DFT results

Q: What does rev-vdW-DF2 give for the band of the Sn-Si stretch of SiH2 bonded to Cl and Sn (one mode per cell) at the reacting site after the step SiH2Cl2(g) → SiH2Cl* + Cl* (at the two atoms of one dimer (bare Si and bare Sn)) on Si (001) (2×1 phase, H-capped elsewhere) (2.4 nm² cell) (remark: the product may have lower forms)?
A: The harmonic wavenumber is 288 cm^-1.

Task: estimate the DFT-PBEsol result for the band of the N-H stretch of NH bonded to two Si (the lower in wavenumber of 2 such; one mode per cell) at the reacting site after the step N-H* + Hf(OMe)4 → N-Hf(OMe)3* + MeOH on β-Si3N4(0001) with surface densities of 6.0 nm⁻² for NH2 and 6.0 nm⁻² for NH (1.5 nm² cell) (remark: such values missed their lab check in r2SCAN+rVV10; the product may have lower forms).
Answer: harmonic wavenumber 3363 cm^-1

Task: estimate the r2SCAN+rVV10 result for the band of the bend of CH bonded to two C (mixed with the bend of OH bonded to two Al and Hf; the 5th highest in wavenumber of 7 such; one mode per cell) at the reacting site after the step O-H* + Hf(MeCp)2Me(OMe) → O-Hf(MeCp)2(OMe)* + CH4 on hydroxylated α-Al2O3(0001) (15.3 bridging OH/nm²) (1.4 nm² cell) (remark: such values missed their lab check in r2SCAN+rVV10; the product may have lower forms).
Answer: harmonic wavenumber 887 cm^-1

Q: What does r2SCAN+rVV10 give for a gain peak (mostly the N-C stretch of CH2 bonded to C and N) in the infrared difference spectrum (after less before, reacting groups only, field normal to the surface, 20 cm-1 line width) of the step N-H* + Hf(NEtMe)4 → N-Hf(NEtMe)3* + HNEtMe on AlN(10-10), with one NH2 on each top Al and one H on each top N (0.9 nm² cell) (remark: noisy force constants; the product may have lower forms)?
A: The harmonic wavenumber is 1166 cm^-1.